[LAK ΔSCF on r2SCAN geometries] InGaZnO₄ quenched into the amorphous state at 3 K ps⁻¹, In atom (neighbours O at 2.10, 2.11, 2.15, 2.18, 2.19 and 2.26 Å; nearest metal Ga at 2.98 Å), pristine, quenched model 7 (remark: not checked against measurements; a learned potential made the glass): core-level In 3d binding-energy shift (relative to its element's mean in the defect-free film) = -0.64 eV